Calculated properties

AgBr2Cl3LiNa3 in Imm2, orthorhombic by PET-MAD-S 1.6 (machine-learned potential) -> B0 30 GPa
ordered K2Se0.5Te0.5 in R-3m, rhombohedral by MACE-MPA-0 (machine-learned potential) -> B0 12 GPa
Cd2HgSe3Te3Zn3 in P31m, trigonal by PET-OMAD-S+D3(BJ) (machine-learned potential) -> B0 52 GPa
Al6As4PSb in Cm, monoclinic by SevenNet-0 (machine-learned potential) -> B0 68 GPa